When an Ag–Si defect pair (Ag(Zn)–Si(Zn)) in zincite (ZnO) (charge state +1) is calculated with DFT-r2SCAN, the q_Bader(Zn) for one atom 3.6 Å from the defect center is 1.28 e, the q_Bader(O) for one atom 3.7 Å from the defect center is -1.22 e, the q_Bader(Zn) averaged over 5 atoms 4.3 Å from the defect center is 1.28 e, the q_Bader(Zn) for one atom 4.4 Å from the defect center is 1.28 e and the q_Bader(Zn) averaged over 2 atoms 4.9 Å from the defect center is 1.28 e.
We ran B2GP-PLYP-D3(BJ)//ωB97X-D3(BJ) on the gas-phase dissociative electron attachment e⁻ + Y(NEtMe)2(OH) → Y(NEtMe)(OH) + NEtMe⁻ (remark: not checked against measurements) and found that its thermodynamic threshold (T = 0 K) is 2.97 eV.
We ran r2SCAN+rVV10 on a 2-atom Ni cluster on β-Si3N4(10-10) with 4.5 NH2 and 4.5 NH per nm² (remark: this method missed its lab check; reactions weren't searched for, so a lower one may exist) and found that its energy of a surface-bond-breaking form relative to the ground-state intact form is -0.95 eV.
We ran r2SCAN on r2SCAN+rVV10 geometries on intact adsorbed AsH3 on hydroxylated monoclinic ZrO2(-111), with 4.5 bridging OH per nm² (coverage 0.75 per nm²) and found that its change in the vacuum energy level from the adsorbate-free to the adsorbate-covered surface is -0.20 eV.
When the band of the Ge-Cl stretch of Cl bonded to Ge (one mode per cell) at the reacting site before the step Cl* + H* → HCl(g) (at two neighbouring top atoms (Ge-Cl and Ge-H)) on otherwise H-passivated (111) surface of Si (in-plane cell area of 1.2 nm²) is calculated with rev-vdW-DF2, the average length of the bonds undergoing the stretching vibration is 2.220 Å.
We ran DFT-r2SCAN on Cr replacing W in trigonal W2C (P-31m, No. 162) and found that its partial charge on chromium from Bader analysis is 0.97 e, its Cr magnetic moment is 2.30 Bohr magnetons, its relaxation volume is -2.0 Å3 and its nearest Cr–C separation is 2.04 Å.
When a Ge–vacancy defect pair (Ge(Y)–V(O)) in cubic Y2O3 (Ia-3, No. 206) (charge 0, spin 1/2, on the Y site with 6 O at a mean 2.28 Å, about C1 symmetry, nucleus: O with 1 Ge at 1.92 Å and 3 Y at 2.31 to 2.44 Å, 1.92 Å from the atom with the most spin) is calculated with DFT-HSE06 (remark: this charge is never the stable one), the site-projected net spin of p character (PAW sphere) is 0.026 electrons.
We ran RPBE+D4 on Ru at the coincidence interface of Ir(111) with two sheets of graphene (one solute atom per 0.83 nm², matched at 13:16 surface cells, rotated by 13.9°, graphene strained by -0.5% and -0.5%) (remark: not checked against measurements; an idealized interface, with no sites tried inside the graphene) and found that its segregation energy at the most stable site, relative to a substitutional site in bulk Ir (negative = favorable segregation) is -0.10 eV.
When the reactant complex (RC) of the oxidative addition Mo(C6H6)(CO)2(g) + Si2H6(g) → Mo(C6H6)(SiH3)2(CO)2(g) (singlet state) is calculated with ωB97X-D3(BJ), the ΔS(298 K, 1 bar) relative to separated reactants is -165.1 J/(mol K), the length of the additional Mo-H bond between the two reactants is 1.72 Å, the Mayer bond order of the extra molybdenum–hydrogen bond connecting the two reactant fragments is 0.59 and the sum of Hirshfeld atomic charges Σq over the fragment from reactant 1 is 0.25 e.
When an O vacancy near the interface of Al-doped HfO2/SiO2 on Si(001) (0.8 Å into the amorphous SiO2 from interface 2, the first interface of SiO2 with HfO2, total charge 0, reaction: Si-Si + H2 → Si-H + H-Si) is calculated with DFT-HSE06 (remark: one path at one site in one model; an end point may not be fully relaxed; may include a change elsewhere in the stack; not checked against measurements), the relative energy of the initial state (zero: separated neutral site and H2 gas molecule) is 0.19 eV.
When Ga replacing Cd in zinc-blende CdTe (F-43m, No. 216) is calculated with DFT-HSE06, the nearest-neighbour distance dNN of Ga (neighbour: Te), charge +1 is 2.66 Å and the off-center displacement of Ga (charge state +1) is 0.01 Å.
We ran DFT-HSE06 on interstitial W in ZrSiO4 (I41/amd) and found that its nearest-neighbour distance dNN of W (neighbour: O), charge +4 is 1.76 Å.
We ran DFT-PBEsol on diffusion of the pair of substitutional Cu and a vacancy on Ti sites along the Σ3 (112)[1-10] symmetric tilt grain boundary in rock-salt TiN (remark: not checked against measurements) and found that its energy change on moving the defect from bulk TiN to the boundary (negative if energetically favourable) is -1.80 eV.
When the aqueous oxidation of the Ge-Si bond of Ge(SiH3)2(OH)-SiH3 (a cluster model of SiGe) by ClO⁻ (3 further explicit waters, etchant at 1 mol/L, multistep oxidation) is calculated with ωB97M-V/SMD//B3LYP-D4 (remark: this method missed its lab check; the change with temperature is unreliable; only the oxidant's O transfer was searched, and its Cl transfer may be much faster; ωB97M-V's barriers for Ge and SiGe are far above those from measured etch rates), the maximum Gibbs energy rise from the reactants or any minimum to a later transition state at 80 °C is 50.8 kJ mol⁻¹ and the log₁₀(k_TST/s⁻¹) per bond (80 °C, [etchant] = 1 M) is 5.4.
When an O atom (neighbours In at 2.10 Å (which has 6 O), In at 2.15 Å (6 O), In at 2.18 Å (5 O), In at 2.45 Å (6 O); 2.57 Å from the defect) at interstitial H (charge -1; as H on metal; nearest metals In at 1.9 Å, In at 2.0 Å, In at 2.8 Å, In at 3.3 Å and In at 3.6 Å) in amorphous-phase In2O3 is calculated with HSE06 ΔSCF on r2SCAN geometries (remark: not checked against measurements; a learned potential made the glass; usually not the lowest form at this charge; without the cell's charged background, about 0.2 eV higher per unit of positive charge), the core-electron binding energy shift ΔCEBE of O 1s from the O mean in the defect-free film is -0.74 eV.
We ran r2SCAN+rVV10 on tetragonal (P42/nmc) Hf0.5Zr0.5O2 co-doped with 3.12 at.% La and 3.12 at.% P (cation basis) (zero stress, one Hf15Zr15LaPO64 special quasirandom structure (SQS)) (remark: not checked against measurements; the tetragonal cell is distorted, and is tetragonal only on average) and found that its Hill average of the bulk modulus, KH is 142 GPa and its Hill-averaged shear modulus is 39 GPa.
We ran ωB97M-V//ωB97X-D3(BJ) on the gas-phase dissociation Fe(CO)3(thf)⁺ → Fe(CO)3 + THF⁺ (thf: tetrahydrofuran) (remark: not checked against measurements; a ground state's spin is unsure) and found that its dissociation energy at 0 K is 4.41 eV.
When an ordered monolayer of the amine C8H19N (R-NH2 → RNH2*, R = octyl) on bare tetragonal W2N(001), of the β-Mo2N type (3.64 molecules per nm², 2 per cell) is calculated with r2SCAN+rVV10 on rev-vdW-DF2 geometries (remark: this kind of calculation missed its lab check; such changes were mostly too negative), the work function shift ΔΦ on coating is -2.21 eV.
When a surface Mo atom (bonded to 10 Mo, and to O of the adsorbate; 0.2 Å above the adsorbate-free surface's top heavy atom; one of 2 alike) beside intact adsorbed Ti(OMe)4 on bare Mo(110) (coverage 0.89 per nm²) is calculated with r2SCAN on r2SCAN+rVV10 geometries, the Bader atomic charge q(Mo) in the electronic ground state is 0.29 e and the final-state Bader charge of Mo, including the core-hole charge is -0.16 e.
We ran transition-state theory on r2SCAN+rVV10 with PBEsol's prefactor on an isolated Fe adatom on Rh(110) (remark: this method missed its lab check on barriers; the slab's magnetism may be an artefact) and found that its jump rate per path along the easiest diffusion direction at 25 °C is 63000 s⁻¹, its jump rate per path along the easiest diffusion direction at 100 °C is 2.1e+06 s⁻¹, its jump rate per path along the easiest diffusion direction at 250 °C is 1.2e+08 s⁻¹ and its jump rate per path along the easiest diffusion direction at 400 °C is 1.1e+09 s⁻¹.
We ran ωB97M-V//r2SCAN+rVV10 on the etch reaction MgO(s) + 2 HCl(g) + PEt3(g) → MgCl2(PEt3)(g) + H2O(g) of solid MgO (Fm-3m) (remark: only r2SCAN+rVV10 has a lab check's verdict) and found that its ΔE_rxn per atom removed (overall reaction) is 0.26 eV.
We ran optB86b-vdW on r2SCAN geometries on Sn replacing Al in cubic AuAl2 (Fm-3m, No. 225) (remark: not checked against measurements) and found that its solution energy of Sn relative to bulk Sn and bulk Al is 0.92 eV.
We ran DFT (LDA) on polar orthorhombic (Pca21) HfO2 with Al on 3.12% of the cation sites, Y on 3.12% of the cation sites and compensating vacancies on 1.56% of the O sites (stress-free, one quasi-random Hf30AlYO63 cell, uniform polarization reversal through the tetragonal structure) (remark: not checked against measurements; the tetragonal structure is distorted) and found that its ferroelectric switching energy barrier is 58.6 meV per formula unit, its end-point energy difference of the switching path (final minus initial) at fixed dopant arrangement is 6.7 meV per formula unit and its spontaneous polarisation along c, taken as half the switched charge is 50.9 μC cm⁻².
We ran DFT-HSE06 on Si replacing Mg in tetragonal ordered Mg0.5Zn0.5Se (P-4m2, No. 115) (chemically ordered alloy) (remark: the host's gap may be too narrow) and found that its transition level ε(+2/0) measured from the VBM is 2.05 eV and its transition level ε(+2/0) measured down from the CBM is 0.89 eV.